First-principles data

Cs2AgTaS4 (Fddd) by HSEsol -> net magnetic moment μ 0.00 μB per atom